Calculated properties

- Al4As3Sb in R3m, No. 160, at 4 GPa: SevenNet-0 (machine-learned potential) atomic volume 23.6 Å3/atom
- CoAgAl in I4mm, No. 107, uniaxial strain ∥ [001]: +1.6%: PBE atomic volume 14.0 Å3/atom
- WMo2N3 in P-6m2: PET-MAD-S 1.6 (machine-learned potential) atomic volume 10.0 Å3/atom
- SnGeSi6 in P-42m, No. 111: PW91 atomic volume 22.5 Å3/atom
- hafnium zirconate (HfZrO4) in P-4m2, No. 115, uniaxial strain ∥ [110]: +1%: PBE atomic volume 11.5 Å3/atom
- Al4TeSe2S in P3m1, No. 156: PET-MAD-S 1.6+D3(BJ) (machine-learned potential) atomic volume 25.4 Å3/atom
- ZrTiGe2 in R-3m, +0.8% uniaxial strain along [0001]: PET-MAD-S 1.6 (machine-learned potential) atomic volume 18.8 Å3/atom
- YSc2AlN4 in Cm, No. 8, Cm-ordered, unlike-pair fraction 54%: PET-OMAD-S (machine-learned potential) atomic volume 11.3 Å3/atom